Computed values

Crystal  Symmetry  Case  Method  Remark  Result
SnO2(110) (rutile, fluorinated, F coverage 9.3 nm⁻²)  -  reaction Sn* + 4 F* + 4 HNMe2(g) → Sn vacancy + Sn(NMe2)4(g) + 4 HF(g) at a top Sn atom (originally bonded to 5 O and 1 F), cell area 1.29 nm²  HSE06-D3(BJ)//r²SCAN+rVV10  r2SCAN+rVV10 missed its lab check on which materials etch; sensitive to the slab's thickness  overall reaction energy per removed atom 7.76 eV
MgO  Fm-3m, #225  osmium substitutional on magnesium, total spin moment of 2 μB in the +2 charge state and 1 μB in the +1 charge state  r²SCAN  such values missed their lab check  0 K emission peak width (FWHM) for capture of a CBM electron by the +2 charge state 0.70 eV
decomposition of CH4* to CH3* + H* on Al/Co-terminated CoAl(110) preloaded with 7.7 CH3/nm²  -  A = 0.91 nm²  rev-vdW-DF2  the barrier may be too high, as the path starts above the reactants' lowest state; the program warned about an electronic state  r(C···H) of the scissile bond in the transition structure 1.49 Å; abs(ν_imag) at the TS, rigid slab 970 cm⁻¹; net Bader charge of the adsorbate at the transition state -0.27 e; ΔE_ZPE‡ for the forward reaction -0.09 eV
zinc-blende GaAs  F-43m  Ni on Ga's site, in its lowest form at each charge  DD-r²SCAN  -  lowest eigenvalue of the elastic dipole tensor in charge state -1, with the Fermi level at the VBM (positive for lattice expansion) -3.7 eV; elastic dipole P_mid (intermediate eigenvalue, positive for outward expansion of the crystal), charge -1, EF = VBM -3.7 eV; largest principal value of the elastic dipole tensor in charge state -1 with the Fermi level at the VBM (positive for lattice expansion) 0.8 eV